Computed values

crystal & case & functional & remark & result \\
\hline
polar orthorhombic (Pca21) HfO₂ with Y on 12.5% of the cation sites and W on 6.25% of the cation sites & no applied stress, one quasirandom Hf₂₆Y₄W₂O₆₄ supercell, single-domain homogeneous reversal by way of the T phase (P4_2/nmc) & r2SCAN+rVV10 & not checked against measurements & total energy change on polarization reversal with the dopant configuration frozen -0.3 meV per formula unit; P_s = ΔP/2 along the c axis 49.7 μC cm⁻² \\
bare Ge(001)-2×1 surface & reaction Sn (second layer) + Ge (top layer) → Sn (top layer) + Ge (second layer) (direct exchange between the top two layers; the two bonded atoms swap places directly, with no adatom or vacancy to help), 2.56 nm² simulation cell & rev-vdW-DF2//r2SCAN+rVV10 & not checked against measurements; a bare dimer is flat rather than buckled in some state; a structure isn't fully relaxed; its electronic state is in doubt & reaction barrier, largest energy increase from a minimum to a saddle 1.01 eV; reverse reaction barrier, largest minimum-to-saddle-point rise 1.22 eV \\
amorphous InGaZnO_x (In/Ga/Zn molar ratio 1/4/1) & In atom (bonded to 6 O; 3.96 Å from the defect) at interstitial H (charge +1; as a hydroxyl; nearest metals Ga at 2.4 Å, In at 2.7 Å, Ga at 3.0 Å, Zn at 3.1 Å and Ga at 3.4 Å) & HSE06 on r2SCAN geometries & such values missed their lab check, which had only other elements; a learned potential made the glass; the sign means little, as η is near 1 & ¹¹⁵In NMR quadrupolar coupling parameter C_Q 143 MHz \\
gas-phase dissociation BMe2(OPh) → BMe2 + OPh & - & CCSD(T)//ωB97X-D3(BJ) & not checked against measurements & dissociation energy at 0 K 5.14 eV \\